Computed values

Within DFT-r2SCAN, Mg2SnGeN4 [Pmn21] (at 300 K) is found to have a lattice thermal conductivity of 52 W m-1 K-1, a κ_L (isotopically pure) of 57 W m-1 K-1, a lattice thermal conductivity of a polycrystal with 100 nm grains of 16 W m-1 K-1, a lattice thermal diffusivity α_L of 23 mm²/s, a volumetric heat capacity at constant volume of 2.30 MJ/(m³ K) and an anharmonic phonon linewidth as a percentage of phonon frequency (weighted by heat capacity) of 0.39.
β-Cu2P2O7 [C2/m] was studied in DFT-r2SCAN (remark: has imaginary modes), where its largest imaginary phonon frequency equals -56 1/cm, its highest lattice vibrational frequency equals 1223 1/cm and its highest LO phonon frequency at Γ equals 1223 1/cm.
Within DFT-r2SCAN, Pr3OsO7 [Cmcm] is found to have a d_NN(Os–O) of 1.97 angstrom and a d_NN(Pr–O) of 2.31 angstrom.
Within r2SCAN+rVV10 and r2SCAN, ScInS3 [#11] is found to have a Frohlich constant for electrons of 2.17, an electron polaron binding energy E_p of 73 meV, an electron-polaron mass m_pol of 1.5 m_0, an α_h of 1.90, a binding energy E_pol of a hole polaron of 67 meV and a hole effective mass including the polaron correction of 1.3 m_0.
Within DFT-r2SCAN, Ca3Ce2ZrN6 [#12] (evaluated at temperature T = 600 K) is found to have a 100 × F_cubic/F_harmonic at classical thermal displacements of 17, a % of heat-carrying phonon scattering from 4ph processes of 14 and a tunnelling contribution as a percentage of thermal conductivity of 20.
Within HSE06 with spin–orbit coupling, mobile electrons in Cs2PoBr6 [#225] is found to have a Seebeck coefficient at 300 K and a carrier concentration of 1e+18 cm⁻³ of -555 μV K⁻¹, a Seebeck coefficient at 300 K and a carrier concentration of 1e+19 cm⁻³ of -362 μV K⁻¹, a Seebeck coefficient at 300 K and a carrier concentration of 1e+20 cm⁻³ of -202 μV K⁻¹ and a Seebeck coefficient at 300 K and a carrier concentration of 1e+21 cm⁻³ of -71 μV K⁻¹.
Within DFT-r2SCAN, Mg2ZnWN4 [#121] is found to have a phonon contribution to the Helmholtz free energy (T = 50 K) of 75 meV per atom, a phonon contribution to the Helmholtz free energy (T = 100 K) of 74 meV per atom, a phonon contribution to the Helmholtz free energy (T = 200 K) of 66 meV per atom, a phonon contribution to the Helmholtz free energy (T = 298 K) of 52 meV per atom, a phonon contribution to the Helmholtz free energy (T = 600 K) of -27 meV per atom and a phonon contribution to the Helmholtz free energy (T = 1000 K) of -185 meV per atom.
Within HSE06 with spin–orbit coupling, hole transport in RbAl(NH2)4 [#85] (remark: The holes are so heavy that they may hop rather than move in bands, which the calculation assumes) is found to have a Seebeck coefficient at 300 K and a carrier concentration of 1e+18 cm⁻³ of 759 μV K⁻¹, a Seebeck coefficient at 300 K and a carrier concentration of 1e+19 cm⁻³ of 561 μV K⁻¹, a Seebeck coefficient at 300 K and a carrier concentration of 1e+20 cm⁻³ of 362 μV K⁻¹ and a Seebeck coefficient at 300 K and a carrier concentration of 1e+21 cm⁻³ of 164 μV K⁻¹.
strontium hydroxide (Sr(OH)2) [#62] was studied in DFT-r2SCAN (remark: without LO-TO splitting), where its highest Γ-point phonon frequency equals 3784 1/cm.
BaPd(SeO3)2 [#15] (evaluated at temperature T = 300 K) was studied in DFT-r2SCAN, where its 50% thermal conductivity accumulation frequency at 100 nm grain size equals 46 1/cm and its 90% thermal conductivity accumulation frequency at 100 nm grain size equals 283 1/cm.
Electrons in BeCdGe2As4 [I-4] was studied in r2SCAN with spin–orbit coupling (remark: The undoped crystal's own electrons and holes change the coefficient by 10 μV/K or more up to 10¹⁹ per cm³ at 900 K, and the second set's often at heavier doping and lower temperature too. Those values hang on the gap, and on giving electrons and holes the same relaxation time. r2SCAN usually makes a gap too narrow. HSE06 gives these bands a gap of 0.91 eV), where its Seebeck coefficient at 300 K and a carrier concentration of 1e+18 cm⁻³ equals -365 μV K⁻¹, its Seebeck coefficient at 300 K and a carrier concentration of 1e+19 cm⁻³ equals -181 μV K⁻¹, its Seebeck coefficient at 300 K and a carrier concentration of 1e+20 cm⁻³ equals -62 μV K⁻¹ and its Seebeck coefficient at 300 K and a carrier concentration of 1e+21 cm⁻³ equals -39 μV K⁻¹.
CaV2O6 [C2/m] (at 300 K) was studied in DFT-r2SCAN, where its phonon frequency at which cumulative κ_lat reaches 50% of the total equals 112 1/cm and its phonon frequency at which cumulative κ_lat reaches 90% of the total equals 515 1/cm.